Simulation summary

transition-state theory on rev-vdW-DF2//r2SCAN+rVV10 gives the reaction Hthd → thd* + H* (by O-H scission; Hthd = 2,2,6,6-tetramethyl-3,5-heptanedione (enol)) on bare Ru(0001) slab (1.57 nm² periodic slab, gas held at 10 Pa) (remark: this method missed its lab check on sticking probabilities; with estimated vibrations) a decadic logarithm of the rate coefficient in s⁻¹ for reaction out of the adsorbed state at 250 °C of 8.1.
transition-state theory on ωB97M-V//r2SCAN+rVV10 predicts that the reaction WF6 → WF5* + F* (opening one of the surface's Si-O bonds) on non-crystalline SiO2 with 4.1 surface OH groups per square nanometer (1.45 nm² periodic slab, gas held at 10 Pa) (remark: r2SCAN+rVV10 missed its lab check on sticking probabilities; one patch of a glass that a learned potential made; the slab has a lower form; with estimated vibrations) has a decadic logarithm of the rate coefficient in s⁻¹ for reaction out of the adsorbed state at 250 °C of 3.0.
transition-state theory on rev-vdW-DF2//r2SCAN+rVV10 gives the reaction O-[C4H12NSi]* + MoCp2H2 → O-MoH(C5H5)2* + [C4H12NSi]H (MoCp2H2 = bis(cyclopentadienyl)dihydridomolybdenum) at a full inhibitor layer of bis(dimethylamino)dimethylsilane (bound by SiMe2(NMe2)2 + H* → SiC4H12N* + C2H7N; 1.8 per nm²), less one molecule per cell, on amorphous Al2O3 with 7.2 OH per nm² (1.11 nm² cell, gas at 10 Pa) (remark: not checked against measurements; from a constrained structure, not a true saddle; one patch of a glass that a learned potential made; the slab has a lower form; with estimated vibrations) a decadic logarithm of the rate coefficient in s⁻¹ for reaction out of the adsorbed state at 250 °C of -17.9.
transition-state theory on ωB97M-V//r2SCAN+rVV10 gives the reaction N-H* + AlH3(NMe3) → N-AlH2(NMe3)* + H2 (AlH3(NMe3) = trihydrido(trimethylamine)aluminium) on amorphous Si3N4 with 4.3×10¹⁴ cm⁻² NH2 and 4.3×10¹⁴ cm⁻² NH (1.16 nm² periodic slab, gas held at 10 Pa) (remark: r2SCAN+rVV10 missed its lab check on sticking probabilities; its edge-sharing tetrahedra may be unusually reactive; one patch of a glass that a learned potential made; the slab has a lower form; with estimated vibrations) a decadic logarithm of the rate coefficient in s⁻¹ for reaction out of the adsorbed state at 250 °C of 0.4.
transition-state theory on HSE06-D3(BJ)//r2SCAN+rVV10 predicts that the reaction O-[C8H11O2Si]* + Hf(NMe2)4 → O-Hf(NMe2)3* + [C8H11O2Si]NMe2* (Hf(NMe2)4 = tetrakis(dimethylamido)hafnium) at a full inhibitor layer of trimethoxy(phenyl)silane (bound by SiPh(OMe)3 + H* → SiC8H11O2* + CH4O; 2.5 per nm²) on non-crystalline HfO2 with 6.7 surface OH groups per square nanometer (1.19 nm² periodic slab, gas held at 10 Pa) (remark: not checked against measurements; from a constrained structure, not a true saddle; one patch of a glass that a learned potential made; with estimated vibrations) has a decadic logarithm of the rate coefficient in s⁻¹ for reaction out of the adsorbed state at 250 °C of -38.2.
transition-state theory on optB88-vdW//r2SCAN+rVV10 gives the reaction Hf(NMe2)4 → Hf(NMe2)3* + NMe2* (Hf(NMe2)4 = tetrakis(dimethylamido)hafnium) at a full inhibitor layer of ethanol (bound by EtOH → C2H5O* + ½ H2; 6.7 per nm²) on bare W(110) slab (1.48 nm² periodic slab, gas held at 10 Pa) (remark: not checked against measurements; a higher saddle may lie on the way; the inhibitors move aside, over an unknown barrier; with estimated vibrations) a decadic logarithm of the rate coefficient in s⁻¹ for reaction out of the adsorbed state at 250 °C of -30.2.
transition-state theory on optB88-vdW//r2SCAN+rVV10 predicts that the reaction MoO2Cl2 → MoOCl2(H)* + O* (in which the surface's Si-Si bond parts, with what it took from the surface in brackets) on 2×1 reconstruction of Si(100) with one OH and one H coadsorbed on each dimer and OH at the same end of every dimer in a row (1.18 nm² periodic slab, gas held at 10 Pa) (remark: r2SCAN+rVV10 missed its lab check on sticking probabilities; with estimated vibrations) has a decadic logarithm of the rate coefficient in s⁻¹ for reaction out of the adsorbed state at 250 °C of 1.6.
transition-state theory on rev-vdW-DF2//r2SCAN+rVV10 gives the reaction Zr(NMe2)4 → C8H23N4Zr* + H* (by C-H scission, with the H going to the surface's N; Zr(NMe2)4 = tetrakis(dimethylamido)zirconium) on TiN (100), bare (1.16 nm² periodic slab, gas held at 10 Pa) (remark: this method missed its lab check on sticking probabilities; with estimated vibrations) a decadic logarithm of the rate coefficient in s⁻¹ for reaction out of the adsorbed state at 250 °C of 1.0.
transition-state theory on rev-vdW-DF2//r2SCAN+rVV10 predicts that the reaction RuO4 → RuO3* + O* at a full inhibitor layer of benzotriazole (bound by benzotriazole → C6H4N3* + ½ H2; 4.7 per nm²) on bare Cu(111) slab (1.48 nm² periodic slab, gas held at 10 Pa) (remark: not checked against measurements; from a constrained structure, not a true saddle; the adsorbed precursor is ionized, so this holds only at about one per cell; the inhibitors move aside, over an unknown barrier; the rate leaves out the wait in a deeper state, so may be far too fast; the top may be a constrained point on the way into the layer; with estimated vibrations) has a decadic logarithm of the rate coefficient in s⁻¹ for reaction out of the adsorbed state at 250 °C of -4.3.
transition-state theory on ωB97M-V//r2SCAN+rVV10 predicts that the reaction [C5H7O2]* + Ru(tmm)(CO)3 → [C5H7O2]Ru(tmm)(CO)2* + CO (Ru(tmm)(CO)3 = tricarbonyl(trimethylenemethane)ruthenium) at a full inhibitor layer of acetylacetone (enol) (bound by Hacac + OH* → C5H7O2* + H2O; 3.0 per nm²), less one molecule per cell, on hydroxylated monoclinic ZrO2(-111), with 4.5 bridging OH per nm² (1.33 nm² cell, gas at 10 Pa) (remark: not checked against measurements; from a constrained structure, not a true saddle; the reference layer relaxed to a lower form; with estimated vibrations) has a decadic logarithm of the rate coefficient in s⁻¹ for reaction out of the adsorbed state at 250 °C of -8.8.